Computed values

| formula | space group | case | theory | isomer shift against CaSnO3 or SnO2 (Sn) [mm/s] | quadrupole splitting (Sn) [mm/s] | field gradient Vzz (Sn) [×10²¹ V/m²] | field gradient's asymmetry (Sn) |
|---|---|---|---|---|---|---|---|
| Ga₄Al₂Sn | P-1 | 119Sn Mössbauer parameters | DFT (r2SCAN) | 2.82 | -0.89 | 10.2 | 0.54 |